- hexagonal Rh2 Sr1 [P6$_3$/mmc, #194]: DFT (r2SCAN) net spin moment 0.00 μB/atom
- tetragonal Cu1 Ga3 Lu1 [I$\bar{4}$m2, #119]: DFT (r2SCAN) net spin moment 0.00 μB/atom
- defect chalcopyrite HgAl$_2$Se$_4$: vdW-DF-cx net spin moment 0.00 μB/atom
- hexagonal Al2 Pd3 Th1 [P6/mmm, #191]: DFT (r2SCAN) net spin moment 0.07 μB/atom
- tetragonal Cr1 O5 V1 [P4/n, #85]: r2SCAN+U net spin moment 0.00 μB/atom
- tetragonal Ca1 H1 Ra1 Sb1 [P4/nmm, #129]: r2SCAN+rVV10 net spin moment 0.00 μB/atom
- rhombohedral As1 F6 Li1 [R$\bar{3}$, #148]: r2SCAN+rVV10 net spin moment 0.00 μB/atom
- monoclinic Ge2 O1 S1 [P2$_1$, #4]: r2SCAN+D4 net spin moment 0.00 μB/atom
- rhombohedral ordered AgI$_{0.5}$Br$_{0.5}$ [R$\bar{3}$m, #166]: r2SCAN+rVV10 net spin moment 0.00 μB/atom
- tetragonal Al2 Ga2 Ru4 Si1 [I4/mmm, #139]: DFT (r2SCAN) net spin moment 0.00 μB/atom
- double perovskite La$_2$MgZrO$_6$: DFT (r2SCAN) net spin moment 0.00 μB/atom
- tetragonal I2 O2 W1 [I4/mmm, #139]: rev-vdW-DF2 net spin moment 0.00 μB/atom
- ThMg2 [Fd-3m]: DFT (PBE) net spin moment 0.00 μB/atom
- cubic Ba1 Cu2 [Fd$\bar{3}$m, #227]: DFT (PBE) net spin moment 0.00 μB/atom
- tetragonal Co1 Cu1 Ga1 [P4mm, #99]: DFT (r2SCAN) net spin moment 0.19 μB/atom
- trigonal C1 Ca1 F4 Y2 [P$\bar{3}$m1, #164]: DFT (r2SCAN) net spin moment 0.00 μB/atom